{"formula": "α-Ni2SiO4(100) surface", "xc": "HSE06, as a correction to r2SCAN+U+rVV10", "ionisation energy by HSE06 [eV]": 6.28, "electron affinity by HSE06 [eV]": 1.17}
{"formula": "orthorhombic CaNbO3(101) surface", "xc": "PBEsol", "surface energy [J/m²]": 1.29}
{"formula": "cesium mercury telluride (Cs2HgTe)", "sg": "No. 225", "case": "neutral vacant Hg site (VHg), Hg-rich", "xc": "r2SCAN+rVV10", "formation energy [eV]": 0.04}
{"formula": "LuZrCN(110) surface", "sg": "No. 123", "xc": "r2SCAN", "surface energy [J/m²]": 1.56}
{"formula": "Pd-Bi compound Pd5Bi2", "sg": "No. 12", "xc": "r2SCAN", "magnetic moment [μB per atom]": 0.00}
{"formula": "Zr5TiN6", "sg": "Cmcm", "case": "(312) surface", "xc": "r2SCAN", "surface energy [J/m²]": 1.99}
{"formula": "Ni-Cu compound Ni3Cu7", "sg": "No. 12", "xc": "linear response in LDA", "largest Stoner factor": 0.64}
{"formula": "lithium nickel niobium oxide (LiNiNbO4)", "sg": "No. 95", "case": "(100) surface, on: cation", "xc": "r2SCAN+U", "adsorption energy of CO on a metal or metalloid ion [eV]": -0.54}
{"formula": "PbVTeO6", "sg": "P-31c", "xc": "r2SCAN", "formation energy [eV per atom]": -1.70}
{"formula": "rubidium copper selenide (Rb3CuSe2)", "sg": "No. 167", "xc": "HSE06", "computed band gap [eV]": 2.85}
{"formula": "Sb2Te2S(201) surface", "sg": "No. 62", "xc": "r2SCAN+rVV10", "surface energy [J/m²]": 0.27}
{"formula": "spinel MgSc2Se4", "sg": "No. 227", "xc": "r2SCAN", "volume [Å³ per atom]": 24.9}